compound  space group  method  long-wavelength refractive index  clamped-ion dielectric permittivity ε(∞)  RI at 589 nm  long-wavelength birefringence  birefringence Δn at 589 nm  ν_d
C26H34N2O4  P1  r2SCAN+rVV10 shifted to the HSE06 gap  1.67  2.79  1.70  0.172  0.193  35